Calculated properties

r²SCAN run on Fe4VZn (space group No. 216) finished: magnetization M = 1.17 μ_B/atom
r²SCAN run on IrPdIn2 (space group P4/mmm) finished: N(EF) with SOC = 0.22 per eV per atom
r²SCAN+U run on FeLaMgNiO6 (space group No. 7) finished: shear modulus = 79.8 GPa, elastic modulus = 207 GPa, lateral contraction ratio ν = 0.30, D_calc = 5.82 g/cm³, bulk modulus (K) = 170 GPa, AU = 0.03
r²SCAN run on In2PtSr (space group No. 63) finished: elastic modulus c11 = 118 GPa, elastic modulus c12 = 42.9 GPa, elastic modulus c13 = 62.5 GPa, elastic modulus c22 = 73.0 GPa, elastic modulus c23 = 33.1 GPa, elastic modulus c33 = 97.0 GPa
r²SCAN run on Ag6AlCa12 (space group No. 204) finished: N(EF) = 0.75 per eV per atom
r²SCAN+U run on Ca2FeIrO6 (space group No. 12) finished: magnetic moment at the Fe site = 3.94 μ_B, magnetic moment at the Ir site = 0.92 μ_B
r²SCAN+rVV10 run on CsInGa2I8 (space group R-3) finished: gallium 4s band centre (filled states only, valence band top at zero) = -7.28 eV, Ga 4p electron count per atom (filled states) = 1.8, I 5p electron count per atom (filled states) = 5.2, iodine 5p band centre (filled states only, valence band top at zero) = -1.87 eV
r²SCAN run on Cu3S4Sb (space group No. 31) finished: elastic modulus c44 = 26.1 GPa, elastic modulus c55 = 26.2 GPa, elastic modulus c66 = 29.3 GPa
r²SCAN shifted to the HSE06 gap run on Cs3NdO6Sb2 (space group No. 164) finished: real part of the refractive index at 589 nm with the electric field perpendicular to c = 1.96, refractive index at 589 nm for light polarized along c = 1.88
r²SCAN+rVV10 run on C18H30Ag6N4O18S2 (space group No. 2) finished: average Ag Bader charge = 0.61 e, average C Bader charge = 0.42 e, average O Bader charge = -1.29 e, average N Bader charge = -1.10 e, average H Bader charge = 0.32 e, average S Bader charge = 3.38 e
r²SCAN run on Ac2ClF5 (space group No. 71) finished: CBM effective mass = 0.52 m₀
r²SCAN run on AlCa2Ni2 (space group No. 15) finished: average Ca Bader charge = 1.29 e, average Ni Bader charge = -1.60 e, average Al Bader charge = 0.62 e